DFT results

With r2SCAN+rVV10, we obtain for ScInO2Cl2 (space group Pmm2) a Sc 3d electron count per atom (filled states) of 1.2, an occupied Sc 3d band centre relative to the VBM of -2.17 eV, an In 5s electron count per atom (filled states) of 0.6, an occupied In 5s band centre relative to the VBM of -4.84 eV, an In 5p electron count per atom (filled states) of 0.7 and an occupied In 5p band centre relative to the VBM of -2.91 eV.
Calculations on Hf2CoZn (space group P4/mmm) with DFT (r2SCAN) yield a Hf 5d electron count per atom (filled states) of 3.4, an E_F-referenced center of mass of the occupied Hf 5d partial DOS of -2.14 eV, a Co 3d electron count per atom (filled states) of 7.7, an E_F-referenced center of mass of the occupied Co 3d partial DOS of -2.40 eV, a Zn 3d electron count per atom (filled states) of 9.9 and an E_F-referenced center of mass of the occupied Zn 3d partial DOS of -7.46 eV.